ordered TaTe1.75S0.25 (Pm, No. 6)
functional: OFR2
remark: doubtful: the cells may differ in a second way, such as a distortion that only some of them made, so their differences needn't come from the stated change
density of states within about 0.4 eV of the Fermi level: 0.537 states/eV per atom

F5 Sr1 Y1 (C2/c, No. 15), point defect Cd_Y, sublattice concentration 1/4
functional: HSE06
lattice constant a: 4.259 Å
lattice constant b: 15.94 Å
lattice constant c: 5.779 Å
mean distance from the doped site to its 8 nearest neighbours: 2.385 Å
change in volume per atom: 1.514 %

Y2Pt6P (C2/m)
functional: revTPSS
remark: doubtful: it includes the strain energy of another functional's geometry
energy of formation: -0.94 eV/atom

Cu1 Hf1 Ti1 (P4/nmm, No. 129)
functional: MS0
density of states within about 0.2 eV of the Fermi level: 0.518 states/eV per atom

Sr2MgIr4Sb3 (C222), Pd substituting for Ir (site 1 of 3), 1 in 12
functional: PET-OMat-S (machine-learned potential)
substitution energy: -0.50 eV

Ba1 Ca2 Mg1 Se4 (Cmcm, No. 63), point defect As_Se (next to 4 Ca), sublattice concentration 1/16
functional: LDA
net spin moment of the cell: 1 μB
largest spin moment on one atom: 0.647 μB

B1 Co6 Sn2 (Fm-3m, No. 225)
functional: BEEF-vdW
net moment: 0.35 μB/atom

Au3 Cd2 Cu10 La6 Sn9 (C2, No. 5), intermediate pair configuration
functional: PBEsol
remark: doubtful
interaction energy of the pair (negative for attraction): -0.027 eV

Ag2 Co1 Cu3 (P-3m1, No. 164), (10-10) face, 4.6 Å thick film
functional: r2SCAN
surface energy: 1.30 J/m2

Au2 Tm1 (I4/mmm, No. 139)
functional: TASK
net moment: 0.53 μB/atom

Al1 Mg3 Sr4 (P4/mmm, No. 123), (110) face, 5.7 Å thick film
functional: PBEsol
surface energy: 0.53 J/m2

As1 Ti1 V1 (P4/nmm, No. 129), (100) face, 10.6 Å thick film
functional: PBEsol
work function: 4.04 eV

Cd1 O3 Sn1 (R3c, No. 161)
functional: PBEsol
volume: 12.5 Å³/atom

Ag4 Au4 Ga2 Sb1 (C2/m, No. 12)
functional: PBEsol
remark: doubtful: the cell and its end members may not have kept one structure
energy of mixing from Au8Ga2Sb and Ag8Ga2Sb in the C2/m structure: -31.70 meV/atom

Au2CuSn3 (P312), neutral Cu-on-Au antisite (next to 2 Cu and 6 Sn), 36-atom cell, from the pure elements
functional: vdW-DF
remark: doubtful: it includes the strain energy of another functional's geometry
defect formation energy: -0.27 eV

NiB (Cmcm), Br substituting for B, 1 in 12
functional: AM05
remark: doubtful: it includes the strain energy of another functional's geometry
substitution energy: 6.71 eV